Simulation summary

Calculations on CoNiSi2 in Pmc21 with DFT-PBE yield a DOS within ~0.2 eV of E_F of 0.335 states/eV per atom.
Calculations on a sheet of Ta2PdS6 in C2/m (2 layers) with WC yield a DOS within ~0.2 eV of E_F of 0.153 states/eV per atom.
Calculations on La2Al2I in P63/mmc with r²SCAN+SOC yield a DOS within ~0.2 eV of E_F of 0.363 states/eV per atom.
With DFT-PBE, we obtain for rhombohedral Ni3S2 (10-11) (12.0 Å film) a DOS within ~0.2 eV of E_F of 0.494 states/eV per atom.